Calculations on Sb on Ge's site next to Si on Ge's site in diamond-cubic Ge in Fd-3m (at the measured lattice, charge +1, C3v symmetry, local vibrational mode: the highest of 2, 2-fold degenerate) with r²SCAN yield a harmonic vibrational wavenumber of 390 cm-1, a harmonic vibrational frequency (64-site supercell, single k-point) of 389 cm-1 and a harmonic wavenumber for ²⁸Si → ³⁰Si isotopic substitution at the Si atom of the defect of 379 cm-1.

With r²SCAN, we obtain for a Zn atom (bonded to 4 O; 3.50 Å from the defect) at an O vacancy holding two H (charge 0; as two H on metals; the missing O was bonded to 2 Ga and 1 Zn; nearest metals Ga at 1.8 Å, Ga at 1.9 Å, Zn at 2.4 Å, Zn at 2.6 Å and Ga at 3.4 Å) in gallium zinc oxide (amorphous, 1 Ga per 1 Zn) (remark: not checked against measurements; a learned potential made the glass; includes a lasting rearrangement of the glass; with the core hole its sign may differ) a Zn 1s binding energy shift in the initial-state approximation, relative to the Zn mean in the pristine film of 0.45 eV and an initial-state Zn 1s core-level binding energy shift relative to the same atom in the defect-free structure of -0.01 eV.

With rev-vdW-DF2, we obtain for the band of the antisymmetric N-C stretch of CH3 bonded to N (mixed with the bend of CH bonded to two C and Hf; rock of CH3 bonded to N; the 3rd highest in wavenumber of 3 such; one mode per cell) at the reacting site after the step HfCp(NMe2)3 → Hf(C5H5)(NMe2)2* + NMe2* on clean (100) face of silicon with p(2×2)-ordered buckled dimers (simulation cell of 1.2 nm²) (remark: the product may have lower forms) an ω_harm of 1005 cm-1.

Calculations on a Be(i)-Mn(Ga) pair in hexagonal GaN (defect charge +2, Cs point symmetry) with PBEsol at r²SCAN's lattice yield an interatomic distance d_Be–N from the defect Be, averaged over 3 adjacent N atoms of 1.678 Å.

With HSE06-D3(BJ)//r²SCAN+rVV10, we obtain for the etch step (*O)2SiF2 + F(g) → (*O)SiF3 + *O• (F• breaking the Si-O back bond, from the Si side; once the site has reacted with 1 HF) on α-cristobalite SiO2(101), θ(F) = 4.9 nm⁻² (cell area 1.63 nm²) (remark: not checked against measurements; a structure isn't fully relaxed) an initial-state adsorption energy E_ads (negative values indicate binding) of -0.12 eV.

Calculations on In in place of one N atom in the top plane of the TiN(100) surface (In relaxes off the site) with rev-vdW-DF2 (remark: this method missed its lab check on pure metals; run without spin, though it may be magnetic) yield a substitutional formation energy of In on the N site, referenced to InH3(g) − 3/2 H2 for In and NH3(g) − 3/2 H2 for N of 0.37 eV.

Calculations on the gas-phase ion-pair formation e⁻ + Y(NH2)(NMe2)2 → Y(NH2)(NMe2)⁺ + NMe2⁻ + e⁻ with r²SCAN-D4//ωB97X-D3(BJ) (remark: not checked against measurements) yield a 0 K thermochemical threshold energy of 8.18 eV.

Calculations on the reaction La-O + H2 → La-H + H-O of one molecule with one La-O bond in La2Si2O7 (amorphous) (for a single typical 2.43 Å bond, target La 8-fold coordinated by O, leaving O attached to 1 Si and 2 La at 108° and 157° to the bond) with r²SCAN+rVV10 (remark: a learned potential made the glass) yield a zero-point energy correction to the pre-reaction complex energy (relative to the free gas and the empty glass) of 0.16 eV.

With r²SCAN-D4/SMD//B3LYP-D4, we obtain for the aqueous cleavage of the Si-Si bond of SiH3-SiH3 (a cluster model of silicon) by water (no further explicit waters, etchant at 1 mol/L, direct path with no adduct) (remark: this method missed its lab check) a ΔG_TS (relative to separated reactants, Si-O formation, Si-Si cleavage, H transfer, T = 25 °C) of 173.5 kJ/mol and a Gibbs free energy of the product complex relative to the separated reactants at 25 °C of -50.8 kJ/mol.

With rev-vdW-DF2, we obtain for the band of the bend of OH bonded to Hf and two Zr (the higher in wavenumber of 2 such; one mode per cell) at the reacting site before the step O-HfCl3* + H2O → O-HfCl2(OH)* + HCl (earlier: HfCl4 binds at O-H and loses Cl as HCl) on hydroxylated (-111) surface of monoclinic ZrO2 with 4.5 bridging OH groups per nm² (simulation cell of 1.3 nm²) (remark: such values missed their lab check in r2SCAN+rVV10) an ω_harm of 857 cm-1.

Calculations on a surface Si atom (bonded to 4 Ni and Si, and to Cl of the adsorbate; level with the adsorbate-free surface's top heavy atom) beside intact adsorbed GeCl4 on bare NiSi (010) substrate (Pnma axes, b < a, c) (areal coverage of 0.89 per square nanometer) with PBEsol ΔSCF on r²SCAN+rVV10 geometries (remark: its lab check passed, but had no case like this; the thin slab distorts; the surface is metastable, as it has a lower form; partly dissociated, with a bond stretched by over 18%; at best metastable, as a reacted form is lower) yield a Si 2p3/2 core-level binding energy (CLBE, Fermi-level reference, aligned to one measured peak) of 100.14 eV and a Si 2p3/2 chemical shift referenced to the substrate's own Si 2p3/2 line of 0.37 eV.

With ωB97M-V//ωB97X-D3(BJ), we obtain for O + Al(CH3)3 → OH + Al(CH2)(CH3)2 (abstraction, gas phase) (remark: this method missed its lab check on activation energies; the saddle lies below the separated products) a Δ‡H at 298 K (triplet PES, referenced to separated reactants) of -106.8 kJ/mol.

With r²SCAN, we obtain for diamond (Fd-3m) with Sb on 0.781% of the C sites (1.4×10²¹ cm⁻³) (periodic array of neutral dopants, at the undoped r2SCAN lattice, no spin-orbit coupling) (remark: not checked against measurements) a rigid-band Fermi level above the CBM of the pristine host at the same electron density of 0.271 eV and a density of states at the Fermi energy for a rigid-band model of the pristine host with equal electron density of 7.9e+21 per eV per cm³.

Calculations on the decomposition of chemisorbed or physisorbed SiHI3 to surface-bound SiI3 and H on Co/Si-terminated CoSi2(110) with RPBE//rev-vdW-DF2 (remark: not checked against measurements) yield an energy change of the surface reaction, each species adsorbed on its own of -1.02 eV.

With r²SCAN, we obtain for Na-doped ZnTe (F-43m, 2.8×10²⁰ cm⁻³, 1.56% of Zn sites substituted) (neutral dopants in a periodic supercell, undoped r2SCAN+rVV10 lattice parameters) (remark: the same calculation in HSE06 missed its lab check) a relative change in the optical effective mass due to spin-orbit coupling for the undoped host at the same hole density in the rigid-band approximation of 6 %.

With r²SCAN+rVV10, we obtain for cluster of 5 Ag atoms on Rh(111) (no chemical reaction with the support) (remark: this method missed its lab check; the slab's magnetism may be an artefact) a heaped or upright minus flat-lying energy difference of 0.79 eV.